First-principles data

[PET-OMAD-S (machine-learned potential)] ordered Hg0.5Zn0.5Te in No. 122, at a pressure of 3 GPa (remark: without LO-TO splitting): highest zone-center phonon = 207 cm-1
[rVV10] SnWMoSe6 in No. 8: density of states within about 0.2 eV of the Fermi level = 0.357 states/eV per atom, shear modulus (Hill average) = 14.61 GPa, Young's modulus (Hill average) = 38.42 GPa, Poisson's ratio (Hill average) = 0.315
[OFR2] HfNb5Pd2 in No. 71, +2% biaxial strain parallel to (100): density of states within about 0.2 eV of the Fermi level = 1.069 states/eV per atom, energy relative to the unstrained cell = 4.633 meV/atom, mean in-plane stress, positive in tension = 2.416 GPa
[DFT (r2SCAN)] rock-salt InN in Fm-3m: shear modulus (Hill average) = 109.4 GPa, Young's modulus (Hill average) = 274.4 GPa, elastic constant C11 = 293.6 GPa, elastic constant C12 = 132.2 GPa, elastic constant C44 = 134.1 GPa, highest zone-centre vibration of the computed cell = 501.7 cm⁻¹
[SevenNet-l3i5 (machine-learned potential)] GaScGe2O7 in No. 5: volume = 12 Å³/atom
[PET-OMAD-S (machine-learned potential)] ZrWN2 in No. 187: volume = 13 Å³/atom
[DFT (PBEsol)] zinc blende cobalt mononitride, at a pressure of 12 GPa (remark: without LO-TO splitting): highest zone-center phonon = 685 cm-1
[DFT (r2SCAN)] Sr2AlNbO6 in Fm-3m, +1% biaxial strain in the (110) plane (remark: without LO-TO splitting): highest zone-center phonon = 833 cm-1
[HISS] Ca2VO3 in Immm, +0.8% uniaxial strain along [010]: calculated band gap = 4.6 eV
[hybrid DFT (HSE06)] Y2ZnIn in No. 225, +1% biaxial strain parallel to (110): lowest optical phonon at the zone centre (negative if imaginary) = 107.3 cm⁻¹
[hybrid DFT (HSE06)] Rb2SF4Br2 in No. 139, keeping the Rb2SeF4Br2 lattice: calculated smallest direct gap = 2.152 eV
[mBEEF] RbLi2SbBr6 in No. 148: electron effective mass = 1.18 m_e
[rVV10] ordered SbSeBr0.25Cl0.75 in No. 156, -1.2% uniaxial deformation along [1-100]: lowest optical phonon at the zone centre (negative if imaginary) = 53.26 cm⁻¹
[OFR2] ordered Hf0.5Ti0.5SeTe in No. 6, +0.5% biaxial strain parallel to (100): calculated band gap = 0.0 eV
[SevenNet-0 (machine-learned potential)] In4Sb3Se in No. 121: shear modulus (Hill average) = 8.41 GPa, Young's modulus (Hill average) = 23.25 GPa, elastic constant C11 = 42.72 GPa, elastic constant C12 = 28.66 GPa, elastic constant C13 = 27.71 GPa, elastic constant C33 = 43.80 GPa
[MS-B86bl] Ba4Ga3Si5 in No. 156: density of states within about 0.4 eV of the Fermi level = 0.401 states/eV per atom, energy of mixing from BaSi2 and BaGa2 in the P-3m1 structure = -17.70 meV/atom
[DFT (LDA)] SnCuGe in No. 216: elastic constant C11 = 128.7 GPa, elastic constant C12 = 72.57 GPa, elastic constant C44 = 0.23 GPa
[DFT (r2SCAN)] CaTlInBrCl3 in No. 8: mean electronic relative permittivity = 3.487, long-wavelength refractive index (mean over directions) = 1.867
[SevenNet-l3i5 (machine-learned potential)] AgNiGaAl in No. 99 (remark: without LO-TO splitting): highest zone-center phonon = 305 cm-1
[DFT (PBEsol)] CsH2I in No. 59, +1.6% biaxial strain parallel to (001): energy relative to the unstrained cell = 0.792 meV/atom, mean in-plane stress, positive in tension = 0.256 GPa
[DFT (PBEsol)] BaFeRhP2 in No. 119, +1% uniaxial deformation along [001]: calculated band gap = 0.0 eV
[DFT (PBEsol)] TaRhFe in No. 194: lowest optical phonon at the zone centre (negative if imaginary) = 99.46 cm⁻¹
[DFT (PBEsol)] ZrTiGe in P-62m: lowest optical phonon at the zone centre (negative if imaginary) = 137.9 cm⁻¹, resistivity from phonons at 300 K (in the basal plane) = 82.83 μΩ cm, resistivity from phonons at 300 K (along c) = 17.48 μΩ cm, electron-phonon coupling constant λ = 0.194, electrons' mean free path at 300 K = 6.718 nm
[DFT (r2SCAN)] GaPOSe3 in P1 (remark: doubtful): electron effective mass = 0.93 m_e